{"formula": "Sr6GaRu2O12", "sg": "C2/m", "xc": "DFT (r2SCAN)", "atomic volume [Å³/atom]": 13.7}
{"formula": "BaAg2O2", "sg": "I41/amd", "xc": "DFT (r2SCAN)", "static dielectric constant": 16.7}